Calculated properties

O on N's site with added H near the interface of Si3N4 on the polar faces of GaN, 6.0 Å into the GaN from interface 2, the N face, (000-1), of GaN against Si3N4 | HSE06 (remark: one site in one model; this method missed its lab check) | isotropic Ga-69 hyperfine coupling of the atom with the most spin (charge state +1) 1873.8 MHz
a Ga dangling bond (backed by two Sb and one O) near the interface of Al2O3 on Ga-terminated GaSb(001), 0.0 Å into the GaSb from interface 1, the upper cation-terminated (001) face of GaSb against Al2O3 | HSE06 (remark: one site in one model; this method missed its lab check) | isotropic Ga-69 hyperfine coupling of the atom with the most spin (charge state 0) 3063.1 MHz